With DFT-r2SCAN, we obtain for a Ga atom (bonded to 6 O; 3.93 Å from the defect) at an O vacancy (charge +2; the missing O was bonded to 3 Ga; nearest metals Ga at 1.6 Å, Ga at 2.0 Å, Ga at 2.1 Å, In at 2.9 Å and Ga at 3.6 Å) in amorphous In-Ga oxide (In:Ga = 1:5) (remark: not checked against measurements; a learned potential made the glass; without the cell's charged background, about 0.2 eV higher per unit of positive charge; with the core hole its sign may differ) an initial-state chemical shift of the Ga 1s binding energy from its mean in the defect-free film of 0.26 eV and an initial-state contribution to the Ga 1s binding energy shift, referenced to the same atom with no defect present of 0.21 eV.
Calculations on a Ga atom (with a share of the trapped electrons; neighbours O at 1.83, 1.86 and 1.91 Å; nearest metal Zn at 2.49 Å; 1.57 Å from the defect) at an O vacancy (charge 0; the missing O was bonded to 2 Ga and 1 Zn; nearest metals Ga at 1.5 Å, Ga at 1.6 Å, Zn at 1.6 Å, Zn at 3.7 Å and Ga at 3.8 Å) in a-Ga-Zn-O (cation ratio Ga:Zn = 2:1) with DFT-r2SCAN (remark: not checked against measurements; a learned potential made the glass; with the core hole its sign may differ) yield an initial-state chemical shift of the Ga 1s binding energy from its mean in the defect-free film of 0.27 eV and an initial-state contribution to the Ga 1s binding energy shift, referenced to the same atom with no defect present of 0.56 eV.
With DFT-r2SCAN, we obtain for a Ga atom (bonded to 4 O; 2.79 Å from the defect) at an O vacancy with one H 2.6 Å away (charge -1; as H on metal; the missing O was bonded to 4 Ga; the metals nearest to the vacant site are Ga at 1.5 Å, Ga at 1.8 Å, Ga at 2.3 Å, Ga at 2.3 Å and Ga at 3.3 Å) in Ga2O3 (amorphous) (remark: not checked against measurements; a learned potential made the glass; metals trap two of the electrons; without the cell's charged background, about 0.2 eV higher per unit of positive charge; with the core hole its sign may differ) an initial-state chemical shift of the Ga 1s binding energy from its mean in the defect-free film of -0.51 eV and an initial-state contribution to the Ga 1s binding energy shift, referenced to the same atom with no defect present of -0.21 eV.
Calculations on a Ga atom (bonded to 5 O; 3.82 Å from the defect) at an O vacancy holding one H (charge -1; as H on metal; the missing O was bonded to 1 In, 1 Ga and 1 Zn; nearest metals Ga at 1.5 Å, In at 1.8 Å, Zn at 2.3 Å, In at 3.4 Å and Ga at 3.6 Å) in amorphous phase of In-Ga-Zn-O with 1:4:1 cation stoichiometry with DFT-r2SCAN (remark: not checked against measurements; a learned potential made the glass; metals trap two of the electrons, and in HSE06 such forms are almost never as stable as charge +1; without the cell's charged background, about 0.2 eV higher per unit of positive charge; with the core hole its sign may differ) yield an initial-state chemical shift of the Ga 1s binding energy from its mean in the defect-free film of 0.15 eV and an initial-state contribution to the Ga 1s binding energy shift, referenced to the same atom with no defect present of -0.30 eV.